Calculated properties

Q: What does PET-OMat-S+D3(BJ) (machine-learned potential) give for In2Al2PAs3 (#160) (shear strain of +3.38% between the [1-100] and [11-20] directions) (remark: without LO-TO splitting)?
A: The highest zone-center phonon is 369 cm-1.

Task: estimate the PBEsol result for K4GaBr5 (#79) (+3% (001) biaxial strain) (remark: without LO-TO splitting).
Answer: highest zone-center phonon 131 cm-1

Q: What does r2SCAN give for B3N2As (#21) (remark: without LO-TO splitting)?
A: The highest zone-center phonon is 1078 cm-1.

Task: estimate the PBEsol result for rhombohedral lanthanum gallium oxide (uniaxial strain ∥ [1-100]: +3.6%, transverse dimensions constant) (remark: without LO-TO splitting).
Answer: highest zone-center phonon 653 cm-1